BaCaPt [P4/nmm], (100)-oriented surface, film thickness 11.8 Å by r2SCAN+SOC → γ_surf 0.48 J/m2
YPt2Cu2 [I4/mmm], (100) surface, 5.6 Å film by HSE06 (remark: doubtful) → work function Φ 3.77 eV
Ta3Se4 [P63/m], (11-20)-oriented surface, film thickness 10.0 Å by GGA-PBEsol → γ_surf 1.53 J/m2
Hf3Zn2 [P4/mmm], (110)-oriented surface, film thickness 9.1 Å by MVS → work function Φ 4.35 eV
In3AlP3As [Cm], neutral As vacancy (site 2 of 2), 32-atom cell by PBEsol+D3(BJ) (remark: doubtful: the moment doesn't fit the electron count, so bands are partly filled on this k-mesh) → net spin magnetisation per cell 0.768 μB, highest spin magnetic moment among all atomic sites 0.053 μB
Y3Zn2Al7 [R-3m], neutral Y vacancy (20-fold site), 48-atom cell, from the pure elements by PET-OMAD-S (machine-learned potential) → formation energy E_f 2.97 eV
MgY5Sc4 [P4/mmm], (101) surface, 10.2 Å film by HSE06 → calculated electronic band gap 0.00 eV
MgY3Rh8 [Cm], neutral Rh-on-Y antisite (next to 3 Mg, 12 Rh and 1 Y), 36-atom cell by r²SCAN → average outward breathing displacement of the defect's nearest neighbours -0.102 Å, maximum atomic displacement in the host lattice 0.356 Å